Within PET-OMat-S (machine-learned potential), SrLi$_{2}$Au$_{2}$Al$_{2}$ in R-3m is found to have an E$_{form}$ of -0.5 eV atom⁻¹.
Within BLYP, NaCrF$_{6}$ in Fm-3m (in the NaMoF$_{6}$ lattice) is found to have a spin polarization around the Fermi energy of 100 % and a maximum atom-resolved spin moment of 0.937 μ_B.
GeSi$_{13}$ in Cm (at p = 0.5 GPa) was studied in GFN1-xTB (tight binding) (remark: doubtful), where its average electron effective mass equals 0.40 m_0.
Within MACE-MPA-0 (machine-learned potential), Mn$_{2}$PtPdNi$_{4}$ in Pmm2 is found to have a min. optical phonon freq. at Γ (imag. as negative) of 103.1 cm⁻¹.